{"formula": "CdCu4O5 (cadmium copper oxide)", "sg": "No. 119", "xc": "r²SCAN", "bulk elastic modulus [GPa]": 124}
{"formula": "V3Zn intermetallic", "sg": "No. 223", "xc": "GGA-PBEsol", "bulk elastic modulus [GPa]": 182}
{"formula": "Mo2PtRh intermetallic", "sg": "No. 25", "xc": "SevenNet-0 (machine-learned potential)", "bulk elastic modulus [GPa]": 264}
{"formula": "Ga6N4PAs", "sg": "P3m1", "xc": "GGA-PBEsol", "bulk elastic modulus [GPa]": 124}
{"formula": "K2NaAuO (potassium sodium gold oxide)", "sg": "No. 123", "xc": "SevenNet-l3i5+D3(BJ) (machine-learned potential)", "bulk elastic modulus [GPa]": 26}
{"formula": "Tl3CuSb2Te2", "sg": "No. 115", "xc": "PET-OMAD-S (machine-learned potential)", "bulk elastic modulus [GPa]": 41}
{"formula": "ZnHfN2 (zinc hafnium nitride)", "sg": "No. 166", "xc": "GGA-PBEsol", "bulk elastic modulus [GPa]": 210}
{"formula": "SrPt2SiAl", "sg": "I-4m2", "xc": "HSE06", "bulk elastic modulus [GPa]": 98}
{"formula": "HfTaWMo intermetallic", "sg": "No. 35", "xc": "PET-OMat-S (machine-learned potential)", "bulk elastic modulus [GPa]": 188}
{"formula": "Hf4RhGa intermetallic", "sg": "No. 123", "xc": "PET-MAD-S 1.6 (machine-learned potential)", "bulk elastic modulus [GPa]": 121}
{"formula": "SrPdSi3 (strontium palladium silicide)", "sg": "No. 107", "xc": "GGA-PBEsol", "bulk elastic modulus [GPa]": 97}
{"formula": "LuScSi2O7", "sg": "C2", "xc": "GGA-PBEsol", "bulk elastic modulus [GPa]": 157}
{"formula": "Nb4B2SnSe", "sg": "P-6m2", "xc": "MACE-MPA-0 (machine-learned potential)", "bulk elastic modulus [GPa]": 143}
{"formula": "Sr2AgAs", "sg": "Fm-3m", "xc": "GGA-PBEsol", "bulk elastic modulus [GPa]": 42}
{"formula": "VPtGa2 intermetallic", "sg": "No. 123", "xc": "GGA-PBEsol", "bulk elastic modulus [GPa]": 180}
{"formula": "CuZn2AlSe4 (copper zinc aluminum selenide)", "sg": "No. 121", "xc": "GGA-PBEsol", "bulk elastic modulus [GPa]": 69}
{"formula": "ordered SrBr1.5Cl0.5", "sg": "No. 115", "xc": "LDA", "bulk elastic modulus [GPa]": 38}
{"formula": "TiNbRu3Al intermetallic", "sg": "No. 38", "xc": "MACE-MPA-0 (machine-learned potential)", "bulk elastic modulus [GPa]": 249}
{"formula": "Ta2SiC", "sg": "P63/mmc", "xc": "GGA-PBEsol", "bulk elastic modulus [GPa]": 238}
{"formula": "ordered Sc0.25Ga0.25Al0.5N", "sg": "No. 10", "xc": "GGA-PBEsol", "bulk elastic modulus [GPa]": 237}
{"formula": "WTaNbAl9 intermetallic", "sg": "No. 42", "xc": "MACE-MPA-0 (machine-learned potential)", "bulk elastic modulus [GPa]": 160}
{"formula": "Na2AgCl3 (sodium silver chloride)", "sg": "No. 71", "xc": "PBEsol+D3(BJ)", "bulk elastic modulus [GPa]": 39}
{"formula": "CdHgZn6Te8", "sg": "P3m1", "xc": "Stillinger-Weber (force field)", "bulk elastic modulus [GPa]": 50}
{"formula": "KLiZnTe2 (potassium lithium zinc telluride)", "sg": "No. 156", "xc": "GGA-PBEsol", "bulk elastic modulus [GPa]": 26}